1. amorphous In_4Ga_1Zn_1O_x: DD-RSH-CAM (Thomas-Fermi range) (remark: a learned potential made the glass; this method's gaps are too wide, to judge by measurements; larger cells give narrower gaps) calculated E$_{g}$ including tail states 3.70 eV
2. densified amorphous SiO2: DD-PBE0 on r2SCAN+rVV10 cells (remark: the glass is a bond-switching model) calculated bandgap including band-tail states 10.23 eV
3. Ga-Zn-O in the amorphous phase, cation composition Ga:Zn = 2:1: HSE06 hybrid DFT (remark: a learned potential made the glass; this method's gaps are too narrow, to judge by measurements; larger cells give narrower gaps) calculated E$_{g}$ including tail states 3.10 eV
4. Ga-Zn-O in the amorphous phase, cation composition Ga:Zn = 1:2: HISS (remark: a learned potential made the glass; larger cells give narrower gaps) calculated E$_{g}$ including tail states 3.67 eV
5. amorphous InGaZnO4 of low density (5.24 g/cm³): DD-PBE0 (remark: a learned potential made the glass; larger cells give narrower gaps) calculated E$_{g}$ including tail states 3.78 eV
6. amorphous Ta3N5: DD-PBE0 on r2SCAN+rVV10 cells (remark: a learned potential made the glass) calculated bandgap including band-tail states 2.14 eV
7. In-Zn-O in the amorphous phase, cation composition In:Zn = 1:5: HISS (remark: a learned potential made the glass; larger cells give narrower gaps) calculated E$_{g}$ including tail states 2.93 eV
8. amorphous In-Ga-Zn oxide (In:Ga:Zn = 3:1:1): HSE06 hybrid DFT (remark: a learned potential made the glass; this method's gaps are too narrow, to judge by measurements; larger cells give narrower gaps) calculated E$_{g}$ including tail states 2.22 eV
9. amorphous In_1Ga_1Sn_1O_x: HISS (remark: a learned potential made the glass; not checked against measurements; larger cells give narrower gaps) calculated E$_{g}$ including tail states 3.46 eV
10. amorphous SrTiO3: HSE06 on r2SCAN+rVV10 cells (remark: a learned potential made the glass) calculated bandgap including band-tail states 4.80 eV
11. In-Y-O in the amorphous phase, cation composition In:Y = 5:1: DD-PBE0 (remark: a learned potential made the glass; not checked against measurements; larger cells give narrower gaps) calculated E$_{g}$ including tail states 3.14 eV
12. amorphous In2O3: HSE06 hybrid DFT (remark: a learned potential made the glass; this method's gaps are too narrow, to judge by measurements; larger cells give narrower gaps) calculated E$_{g}$ including tail states 1.99 eV
13. amorphous SnO2: HISS (remark: a learned potential made the glass; not checked against measurements; larger cells give narrower gaps) calculated E$_{g}$ including tail states 2.99 eV
14. In-Zn-O in the amorphous phase, cation composition In:Zn = 1:3: G0W0@r2SCAN (remark: a learned potential made the glass; larger cells give narrower gaps) calculated E$_{g}$ including tail states 2.39 eV
15. amorphous In_2Ga_1Zn_2O_x: r2SCAN meta-GGA (remark: a learned potential made the glass; this method's gaps are too narrow, to judge by measurements; larger cells give narrower gaps) calculated E$_{g}$ including tail states 1.21 eV
16. phosphosilicate glass with one P to eight Si: HSE06 on r2SCAN+rVV10 cells (remark: the glass is a bond-switching model) calculated bandgap including band-tail states 7.10 eV
17. amorphous In_1Al_1Zn_1O_x: HISS (remark: a learned potential made the glass; not checked against measurements; larger cells give narrower gaps) calculated E$_{g}$ including tail states 3.72 eV
18. amorphous In_3Sn_1Zn_2O_x: HSE06 hybrid DFT (remark: a learned potential made the glass; not checked against measurements; this method's gaps are too narrow, to judge by measurements on In-Ga-Zn oxides; larger cells give narrower gaps) calculated E$_{g}$ including tail states 2.09 eV
19. amorphous In-Mg oxide (In:Mg = 5:1): HISS (remark: a learned potential made the glass; not checked against measurements; larger cells give narrower gaps) calculated E$_{g}$ including tail states 3.05 eV
20. amorphous In_3Hf_1Zn_2O_x: HISS (remark: a learned potential made the glass; not checked against measurements; larger cells give narrower gaps) calculated E$_{g}$ including tail states 3.39 eV
21. non-crystalline GeSe: r2SCAN on r2SCAN+rVV10 cells (remark: a learned potential made the glass) calculated bandgap including band-tail states 0.98 eV
22. In-Zn-O in the amorphous phase, cation composition In:Zn = 1:2: DD-RSH-CAM (Thomas-Fermi range) (remark: a learned potential made the glass; this method's gaps are too wide, to judge by measurements; larger cells give narrower gaps) calculated E$_{g}$ including tail states 3.55 eV
23. borosilicate glass with four B to 15 Si: PBEsol on r2SCAN+rVV10 cells (remark: the glass is a bond-switching model) calculated bandgap including band-tail states 5.68 eV
24. amorphous In-Sn oxide (In:Sn = 5:1): DD-RSH-CAM (Thomas-Fermi range) (remark: a learned potential made the glass; not checked against measurements; this method's gaps are too wide, to judge by measurements on In-Ga-Zn oxides; larger cells give narrower gaps) calculated E$_{g}$ including tail states 3.22 eV
25. Ga-Zn-O in the amorphous phase, cation composition Ga:Zn = 5:1: DD-PBE0 (remark: a learned potential made the glass; larger cells give narrower gaps) calculated E$_{g}$ including tail states 4.72 eV
26. In-Si-O in the amorphous phase, cation composition In:Si = 14:1: HISS (remark: a learned potential made the glass; not checked against measurements; larger cells give narrower gaps) calculated E$_{g}$ including tail states 3.05 eV
27. non-crystalline GeSe$_{2}$: HSE06 on r2SCAN+rVV10 cells (remark: a learned potential made the glass) calculated bandgap including band-tail states 1.75 eV
28. amorphous La2O3: DD-PBE0 on r2SCAN+rVV10 cells (remark: a learned potential made the glass) calculated bandgap including band-tail states 5.44 eV
29. non-crystalline Al$_{3}$O$_{3}$N: r2SCAN+rVV10 (remark: a learned potential made the glass) calculated bandgap including band-tail states 3.74 eV
30. In-Sn-O in the amorphous phase, cation composition In:Sn = 9:1: HSE06 hybrid DFT (remark: a learned potential made the glass; not checked against measurements; this method's gaps are too narrow, to judge by measurements on In-Ga-Zn oxides; larger cells give narrower gaps) calculated E$_{g}$ including tail states 1.94 eV
31. amorphous In-Ga oxide (In:Ga = 1:2): TASK (remark: a learned potential made the glass; this method's gaps are too narrow, to judge by measurements; larger cells give narrower gaps) calculated E$_{g}$ including tail states 2.91 eV
32. amorphous In_1Ga_3Zn_6O_x: DD-RSH-CAM (Thomas-Fermi range) (remark: a learned potential made the glass; this method's gaps are too wide, to judge by measurements; larger cells give narrower gaps) calculated E$_{g}$ including tail states 4.53 eV